Simulation summary

P-type carriers in BaAl2Si2 [I4/mmm] was studied in r2SCAN+SOC (remark: The undoped crystal's own electrons and holes change the coefficient by 10 μV/K or more up to 10²¹ per cm³ at 300 K, up to 10²¹ at 600 K and up to 10²¹ at 900 K, and the second set's often at heavier doping and lower temperature too. Those values hang on the overlap, and on giving electrons and holes the same relaxation time. r2SCAN can close a real gap. HSE06 gives these bands no gap), where its Seebeck coefficient at 300 K (doping 1e+18 per cm³) equals 2 μV/K, its Seebeck coefficient at 300 K (doping 1e+19 per cm³) equals 2 μV/K, its Seebeck coefficient at 300 K (doping 1e+20 per cm³) equals 2 μV/K and its Seebeck coefficient at 300 K (doping 1e+21 per cm³) equals 0 μV/K. N-type conduction in Ag3Bi3SnSe8 [R-3m] was studied in HSE06+SOC, where its Seebeck coefficient at 900 K (doping 1e+18 per cm³) equals 54 μV/K, its Seebeck coefficient at 900 K (doping 1e+19 per cm³) equals -142 μV/K, its Seebeck coefficient at 900 K (doping 1e+20 per cm³) equals -236 μV/K and its Seebeck coefficient at 900 K (doping 1e+21 per cm³) equals -84 μV/K. Within r2SCAN meta-GGA, Cu3CrS4 [P-43m] (at 300 K) is found to have a median free path (heat carriers) of 110 nm, a median speed (heat carriers) of 2.1 km/s and a median lifetime (heat carriers) of 49 ps. Within HSE06+SOC, p-type carriers in InSbTe2 [R3m] is found to have a Seebeck coefficient at 600 K (doping 1e+18 per cm³) of 10 μV/K, a Seebeck coefficient at 600 K (doping 1e+19 per cm³) of 24 μV/K, a Seebeck coefficient at 600 K (doping 1e+20 per cm³) of 105 μV/K and a Seebeck coefficient at 600 K (doping 1e+21 per cm³) of 51 μV/K.